DFT results

Ba2CuAuAs2 (space group P-3m1, trigonal) was studied in HSE06 hybrid DFT, where its magnetic moment equals 0.00 Bohr magnetons per atom. Within r2SCAN meta-GGA, antimony tribromide (space group R3c, rhombohedral) is found to have a magnetic moment of 0.00 Bohr magnetons per atom. NdH(BH4)2 (space group Cm, monoclinic) was studied in r2SCAN meta-GGA (remark: 4f moments left out), where its magnetic moment equals 0.00 Bohr magnetons per atom. Within r²SCAN+rVV10, Mn3CrWN5 (space group P21, monoclinic) is found to have a magnetic moment of 0.20 Bohr magnetons per atom. Within r2SCAN meta-GGA, Th2FeSb2 (space group Pn-3m, cubic) is found to have a magnetic moment of 0.00 Bohr magnetons per atom. Within r2SCAN meta-GGA, NaMnHO (space group I212121) is found to have a magnetic moment of 0.00 Bohr magnetons per atom. Within r²SCAN+U, CoNbO4 (space group P-421m, tetragonal) is found to have a magnetic moment of 0.00 Bohr magnetons per atom. NiPt5Ga2 (space group I4/mmm, tetragonal) was studied in r2SCAN meta-GGA, where its magnetic moment equals 0.16 Bohr magnetons per atom. Co2ZnGa2 (space group C2/m, monoclinic) was studied in r2SCAN meta-GGA, where its magnetic moment equals 0.00 Bohr magnetons per atom. Within r²SCAN+U, Sr5Co2Fe2O11 (space group Immm, orthorhombic) is found to have a magnetic moment of 0.00 Bohr magnetons per atom. NaYMgF6 (space group P3, trigonal) was studied in r2SCAN meta-GGA, where its magnetic moment equals 0.00 Bohr magnetons per atom. Within r²SCAN+U, Rb3CrTeF5 (space group C2/m) is found to have a magnetic moment of 0.00 Bohr magnetons per atom. Tl2CuBeF6 (space group C2/c) was studied in r2SCAN meta-GGA, where its magnetic moment equals 0.10 Bohr magnetons per atom. FeVMoO7 (space group P-1, triclinic) was studied in r2SCAN meta-GGA, where its magnetic moment equals 0.00 Bohr magnetons per atom. Within r2SCAN meta-GGA, Ti(TeO3)2 (space group P21, monoclinic) is found to have a magnetic moment of 0.00 Bohr magnetons per atom. RbCr2H6F (space group Cmc21) was studied in r2SCAN meta-GGA, where its magnetic moment equals 0.00 Bohr magnetons per atom. KPt4B4 (space group I4/m, tetragonal) was studied in DFT (PBE), where its magnetic moment equals 0.00 Bohr magnetons per atom. ordered Rb0.2Li0.8Br (space group P21, monoclinic) was studied in r²SCAN+rVV10, where its magnetic moment equals 0.00 Bohr magnetons per atom. Within r²SCAN+U+rVV10, FePdOCl3 (space group P21/m) is found to have a magnetic moment of 0.00 Bohr magnetons per atom. Within HSEsol, Ba2HgSe2 (space group P4/nmm, tetragonal) is found to have a magnetic moment of 0.00 Bohr magnetons per atom. Sr2CaRuO6 (space group Fm-3m, cubic) was studied in DFT (PBE), where its magnetic moment equals 0.00 Bohr magnetons per atom. Mn3Al8O18 (space group R-3, rhombohedral) was studied in r2SCAN meta-GGA (remark: the magnetic order is undecided), where its magnetic moment equals 0.10 Bohr magnetons per atom. ThTiAsH (space group P4/nmm, tetragonal) was studied in r2SCAN meta-GGA, where its magnetic moment equals 0.00 Bohr magnetons per atom. Within DFT (PBE), HfGe (space group Fm-3m, cubic) is found to have a magnetic moment of 0.00 Bohr magnetons per atom. germanium disulfide (space group I-42d, tetragonal) was studied in r2SCAN meta-GGA, where its magnetic moment equals 0.00 Bohr magnetons per atom. Within DFT (PBE), EuRh2B2 (space group I4/mmm, tetragonal) is found to have a magnetic moment of 1.38 Bohr magnetons per atom. CsCuCdSe2 (space group I-4m2, tetragonal) was studied in r2SCAN meta-GGA, where its magnetic moment equals 0.00 Bohr magnetons per atom. Within HSE06 hybrid DFT, CsCuHg2Se3 (space group P42/mmc, tetragonal) is found to have a magnetic moment of 0.00 Bohr magnetons per atom. CoVO4 (space group C2, monoclinic) was studied in r²SCAN+U, where its magnetic moment equals 0.00 Bohr magnetons per atom. Within r²SCAN+rVV10, TlInSnS4 (space group P2/m, monoclinic) is found to have a magnetic moment of 0.00 Bohr magnetons per atom. Within r2SCAN meta-GGA, double perovskite La2CuMnO6 is found to have a magnetic moment of 0.40 Bohr magnetons per atom. Within DFT (PBE), Li2B2S5 (space group Cmcm, orthorhombic) is found to have a magnetic moment of 0.00 Bohr magnetons per atom.